SnGe (space group P63mc) by r2SCAN -> elastic constant C11 108 GPa, elastic constant C12 32.6 GPa, elastic constant C13 21.2 GPa, elastic constant C33 125 GPa, elastic constant C44 29.4 GPa
Zr-Rh-Ir compound ZrRh2Ir (space group P4/mmm, #123) by r2SCAN -> elastic constant C11 372 GPa, elastic constant C12 203 GPa, elastic constant C13 178 GPa, elastic constant C33 383 GPa, elastic constant C44 169 GPa, elastic constant C66 177 GPa
C21H13CdNO4 (space group P-1, #2) by r2SCAN+rVV10 -> elastic constant C24 0.8 GPa, elastic constant C25 -7.7 GPa, elastic constant C26 -6.4 GPa, elastic constant C34 -0.3 GPa, elastic constant C35 -16.4 GPa, elastic constant C36 -4.7 GPa
InAlP2S8 (space group P222, #16) by r2SCAN+rVV10 (remark: elastically unstable) -> elastic constant C11 64.2 GPa, elastic constant C12 -0.1 GPa, elastic constant C13 7.7 GPa, elastic constant C22 63.7 GPa, elastic constant C23 5.2 GPa, elastic constant C33 10.2 GPa